Calculated properties

reaction Rh(EtCp)(cod)* → Rh(cod)* + (EtCp)* on Rh(211) precovered with 11.2 H per nm², 1.78 nm² cell, cod: 1,5-cyclooctadiene
functional: optB88-vdW//rev-vdW-DF2
remark: the same calculation in rev-vdW-DF2 missed its lab check on clean surfaces' barriers; the clean surface was searched harder than the layer; it binds differently on the clean surface
TS energy shift, covered minus clean surface, gas-referenced: 0.66 eV

SiO2(101) (α-cristobalite, single SiOH: 4.9 nm⁻²), Al atom (in C4H10AlO3; bonded to 2 C, and to 2 O of the surface) of the adsorbed product of the step O-AlEt2* + O3 → O-AlEt(CH2CH2-OOOH)* (earlier: AlEt3 monomer binds at O-H and loses Et as C2H6), θ = 0.61 nm⁻²
functional: HSE06 ΔSCF on r2SCAN+rVV10 geometries
remark: its lab check passed, but had no case like this; its calibration, in a metal, may not carry over; the product may have lower forms
BE(Al 2p3/2) relative to E_vac of the surface prior to adsorption (single-line experimental calibration): 79.01 eV

Ge(111), with one H on each top Ge atom, etch step (*Ge)3GeH + NF2(g) → (*Ge)3Ge• + NHF2(g) (NF2• taking H), 1.25 nm² cell
functional: HSE06-D3(BJ)//r2SCAN+rVV10
remark: not checked against measurements
E_ads of the reactant (negative if bound): -0.09 eV
ΣE(isolated products) − ΣE(isolated reactants): -0.15 eV
final-state energy relative to the separated reactants (products still adsorbed): -0.35 eV
desorption energy of the gas-phase product: 0.20 eV

monoclinic Ga2O3, rhodium substitutional on gallium (RhGa), charge-neutral, on the Ga(oct) sublattice
functional: HSE06 (partly with r2SCAN force constants) + T-matrix
remark: not checked against measurements
minimum resonant phonon-scattering frequency, sharp or broad, from the phase shifts δ(ω): 5.2 THz

the gas-phase protolysis SiCl(CH3)(OCH3)2 + CH3OH → SiCl(OCH3)3 + CH4
functional: ωB97X-D3(BJ)
molar reaction entropy ΔrS at T = 298 K and p = 1 bar: -36.5 J/(mol K)
zero-point vibrational energy contribution to the heat of reaction: -1.2 kJ mol⁻¹

Ge–Si oxidation by H2SO5(aq) in SiGe modeled as the Ge(SiH3)2(OH)-SiH3 cluster, 3 additional explicit water molecules, 1 M preassociated etchant, single-step oxidation
functional: ωB97M-V/SMD//B3LYP-D4
remark: this method missed its lab check
relative Gibbs energy of the pre-reactive complex (25 °C, separated reactants as zero): 7.9 kJ mol⁻¹
ΔGTS relative to separated reactants, Ge-O formation, Si-O formation, Ge-Si scission, O-O scission and transfer of 2 H, 25 °C: 77.3 kJ mol⁻¹
free energy of the product complex with respect to the isolated reactants at 25 °C: -439.1 kJ mol⁻¹

ML PtS2 atop polar ML CuGaP2Se6, commensurate √3×√3/1×1 stack, 30° relative rotation, matching strain applied to the polar layer, its dipole moment directed away from PtS2, which faces its copper-free side
functional: rev-vdW-DF2
remark: not checked against measurements; the polarity is only the starting one, as the polar layer doesn't keep both
energy of the valence band top measured from the vacuum level above: -5.525 eV
energy of the conduction band bottom with the top-side vacuum level set to zero: -4.873 eV

θ-Al2O3 [No. 12], complex of a missing aluminum atom and a nitrogen substitutional on oxygen (VAl–NO), charge +3, spin 1/2, on the Al site with 4 O at a mean 1.77 Å and the O site with 3 Al at a mean 1.83 Å, about Cs symmetry, nucleus: O with 1 N at 1.32 Å and 1 Al at 1.89 Å, 1.32 Å from the atom with the most spin, mean of 2 alike
functional: HSE06
p contribution to the site's PAW-sphere spin magnetisation: 0.129 electrons

4H-SiC (P63mc) with O on 6.25% of the C sites (3.0×10²¹ cm⁻³), periodic array of neutral dopants, site beside 4 Si (hexagonal), at the undoped r2SCAN lattice, site symmetry m, no spin-orbit coupling
functional: TASK on r2SCAN geometries
remark: not checked against measurements; the structure may be peculiar to so small a cell; another form is close in energy, and other methods may prefer it; one dopant per cell can't show mixed charge states
number of free carriers each dopant contributes to the host bands: 0.00

monoclinic O2Zr [No. 14], complex of an interstitial fluorine atom and a lanthanum substitutional on zirconium (F_i–La_Zr), defect charge of -2
functional: r²SCAN
q_Bader(O) for one atom 2.0 Å from the defect center: -1.28 e
q_Bader(O) for one atom 2.1 Å from the defect center: -1.28 e
O QTAIM charge (single atom, 2.7 Å from the defect centre, lower-valued of 2 site types there): -1.36 e
O QTAIM charge (single atom, 2.7 Å from the defect centre, higher-valued of 2 site types there): -1.29 e
q_Bader(Zr) for one atom 2.8 Å from the defect center: 2.65 e
q_Bader(O) for one atom 2.9 Å from the defect center: -1.30 e

Si0.75Ge0.25(001) channel strained to Si with HfO2/SiO2 as gate dielectric, Hf atom (bonded to 6 O at 1.98 to 2.35 Å; 3.7 Å into the amorphous HfO2 from the SiO2/HfO2 interface nearest the channel's lower face) in a stack
functional: r2SCAN ΔSCF on HSE06 geometries
remark: atoms' shifts narrowly missed their lab check; one small model of the interface; the alloy is an ordered stand-in; a final state kept from drawing electrons into an empty level; the frozen core made Hf's shifts 21% too large in test molecules
core-level shift (CLS) of Hf 4f from its mean binding energy at interior sites of the amorphous HfO2: -0.23 eV

Si40O40N18C10H14 model of amorphous SiOCN with 11 at.% hydrogen, reaction Si-O + HBr → Si-Br + H-O of one molecule with one Si-O bond, attack on the Si of an SiO4 unit at one 1.63 Å bond chosen for a low saddle point, leaving O shared by 2 Si with a bridging angle of 144°
functional: r2SCAN+rVV10
remark: this method missed its lab check on reaction energies; the glass is a bond-switching model
energy of reaction from the separated gas molecule and glass, negative when energetically favored: -0.18 eV